Calculated properties

| crystal | case | method | remark | core-level Ga 2p3/2 binding energy (from the vacuum level of the adsorbate-free surface, calibrated to one measured line) [eV] |
|---|---|---|---|---|
| bare β-Ga2O3(010) | surface Ga atom (bonded to 3 O, and to F of the adsorbate; 0.2 Å below the adsorbate-free surface's top heavy atom; one of 2 alike) beside reacted MoF6 (split into F4Mo (on Ga and O) and 2 × F (on Ga)), coverage 0.73 per nm² | r2SCAN ΔSCF on r2SCAN+rVV10 geometries | its lab check passed, but had no case like this; the surface is metastable, as it has a lower form; its calibration, in a metal, may not carry over; other products may be lower | 1123.36 |